Calculated properties

compound, system, theory, remark, distance from the attacked Ge to the leaving S [Å], distance from the attacked Ge to the molecule's S [Å], distance from the molecule's S to the transferred H [Å], distance from the leaving S to the transferred H [Å]
non-crystalline GeS2, "reaction Ge-S + H2S → Ge-SH + H-S of one molecule with one Ge-S bond, one 2.42-Å bond, selected as giving a low product energy, whose attacked Ge carries 2 S and whose leaving S carries 2 Ge set at 89° to the bond, molecule beside it prior to reaction", r²SCAN+rVV10, a learned potential made the glass, 2.41, 2.51, 1.35, 2.48